Calculations on RbLiTlCl3 in P21/m, No. 11 with r²SCAN+rVV10 yield an average volume per atom of 31.1 Å3/atom.
With r2SCAN, we obtain for Ba2Ag2Au in Amm2, No. 38 an intensity reflection coefficient at 450 nm of 44 %, an intensity reflection coefficient at 550 nm of 53 %, an intensity reflection coefficient at 633 nm of 59 % and an intensity reflection coefficient at 650 nm of 59 %.
Calculations on ScV2Al20 in Fd-3m, No. 227 with r2SCAN yield a L* of 84, an a* of 1, a b* coordinate in CIELAB colour space of 0.00 and a colour coordinate C* (CIELAB) of 1.
Calculations on CsIrV2O8 in P-3 with r2SCAN yield a mean-field ordering temperature of 257 K and a Weiss temperature θ_W of 256 K.